- rhombohedral GeO3Zn [R32]: r2SCAN mass density 6.324 g/cc, nearest-neighbor distance averaged over all atoms 1.920 angstrom, lattice parameter a 5.043 angstrom, length of lattice vector c 13.31 angstrom, mean bond length between the Ge site and its 6 nearest neighbours 1.917 angstrom
- orthorhombic F2Sr [Pnma]: r2SCAN mass density 4.725 g/cc, nearest-neighbor distance averaged over all atoms 2.467 angstrom, lattice parameter a 6.285 angstrom, lattice constant b 3.780 angstrom, length of lattice vector c 7.432 angstrom, mean bond length between the Sr site and its 7 nearest neighbours 2.504 angstrom; vs experimental value: F2Sr (fluorite, Fm-3m): density = 4.25 g/cm³ (directly measured, not X-ray density)
- cubic Pb5Sn3 [P-43m]: r2SCAN mass density 7.321 g/cc, nearest-neighbor distance averaged over all atoms 2.943 angstrom, lattice parameter a 6.810 angstrom, average distance from Sn to its 4 nearest neighbors 2.936 angstrom, average distance from Pb to its 4 nearest neighbors 2.956 angstrom
- tetragonal BrCdI2K [P4/mmm]: HSE06 mass density 4.130 g/cc, nearest-neighbor distance averaged over all atoms 3.099 angstrom, lattice parameter a 5.968 angstrom, length of lattice vector c 5.477 angstrom, mean bond length between the I site and its 2 nearest neighbours 2.984 angstrom
- hexagonal PdSiTa [P-62m]: r2SCAN mass density 11.66 g/cc, nearest-neighbor distance averaged over all atoms 2.498 angstrom, lattice parameter a 6.397 angstrom, length of lattice vector c 3.804 angstrom, mean bond length between the Ta site and its 11 nearest neighbours 2.829 angstrom
- hexagonal P2PdW [P6_3/mmc]: r2SCAN mass density 9.672 g/cc, nearest-neighbor distance averaged over all atoms 2.464 angstrom, lattice parameter a 3.414 angstrom, length of lattice vector c 11.98 angstrom, mean bond length between the Pd site and its 6 nearest neighbours 2.499 angstrom
- LiCaN [P42/mmc]: r2SCAN mass density 2.189 g/cc, nearest-neighbor distance averaged over all atoms 2.094 angstrom, lattice parameter a 3.796 angstrom, length of lattice vector c 6.424 angstrom, mean bond length between the Ca site and its 4 nearest neighbours 2.487 angstrom
- rhombohedral InSr5 [R32]: r2SCAN mass density 3.282 g/cc, nearest-neighbor distance averaged over all atoms 3.958 angstrom, lattice parameter a 7.010 angstrom, length of lattice vector c 19.72 angstrom, mean bond length between the In site and its 12 nearest neighbours 4.019 angstrom